Computed values

## Rh2IrZn5 (Imma, #74)
the learned potential PET-MAD, at its own relaxed structure and not DFT's results
V_0 (MLIP-relaxed structure): 13.53 Å³/atom
formation energy from a machine learning potential at its own optimized geometries: -0.392 eV atom⁻¹
MLIP energy above competing phases (MLIP-relaxed structures): 21 meV atom⁻¹

## rh-indium oxide
r2SCAN results
mass density: 7.23 g/cm³
formation energy with respect to competing phases: 21 meV atom⁻¹
cohesive energy E_c: 4.49 eV atom⁻¹
measured: density 7.31 g/cm³ (rhombohedral); In2O3 (cubic, Ia-3): cohesive energy 2152 kJ/mol (atomization energy at 0 K)

## HgSi2O4Cl2 (P21/m, #11)
r²SCAN+rVV10 results
magnetic moment per atom: 0.00 μB/atom

## Er2AlGe2 (Immm, #71)
r2SCAN results
remark: 4f moments left out
magnetic moment per atom: 0.00 μB/atom

## LiMn3O2F3 (P-4m2, #115)
r²SCAN+U results
calculated minimum direct band gap: 1.69 eV

## BiGaO3 (Cm, #8)
r2SCAN results
mass density: 8.30 g/cm³
formation energy with respect to competing phases: 27 meV atom⁻¹
cohesive energy E_c: 4.37 eV atom⁻¹

## NaMn2AsTe (P4mm)
r2SCAN results
volume per atom: 26.7 Å³/atom

## Na3HgF5 (Cmmm, #65)
r2SCAN results
magnetic moment per atom: 0.00 μB/atom